Simulation summary

* orthorhombic cesium tellurate (space group Pnma), (101) surface plane, terminated by 2 O, with Cs beneath, from the bulk band edges: r2SCAN electron affinity 2.62 eV
* germanium, cadmium on a lattice site: r2SCAN with HSE06 band edges (remark: further charges may be stable) transition level above valence band (0/-1) 0.19 eV, transition level below conduction band (0/-1) 0.57 eV, transition level above valence band (-1/-2) 0.39 eV, transition level below conduction band (-1/-2) 0.37 eV [lab value: Ge (Fd-3m): defect level above the valence band 0.16 eV (for Cd, acceptor), defect level above the valence band 0.06 eV (for Cd, acceptor, first ionization level (E1)), defect level above the valence band 0.05 eV (for Cd, double acceptor, first level), defect level above the valence band 0.15 eV (for Cd, acceptor, second of two levels)]
* gallium phosphide, magnesium-for-gallium substitution, optimal growth conditions for forming the defect: r2SCAN with HSE06 band edges formation energy with Fermi level in mid gap 0.44 eV
* monoclinic MgTi5O10 (space group P2_1/m), (010) surface plane, MgTiO2-terminated, with 2 O beneath: r2SCAN work function 2.24 eV
* monoclinic Ag4HgGe2S7 (space group Cc), hydrogen interstitial defect: r2SCAN with HSE06 band edges (remark: further charges may be stable) transition level above valence band (+1/-1) 1.52 eV, transition level below conduction band (+1/-1) 0.11 eV
* tetragonal Th3Si2 (space group P4/mbm), (100) surface plane, Th-terminated, with Si beneath: r2SCAN outer atoms move out from slab middle (Th) -0.18 Å
* tetragonal GdTl (space group P4/mmm), (001) surface plane, terminated by half a layer of Gd, with Tl beneath: r2SCAN surface energy 1.41 J/m²
* α-AlF3 (space group R-3c), Cl on F's site: r2SCAN with HSE06 band edges emission width at 300 K (electron capture at charge +1) 0.85 eV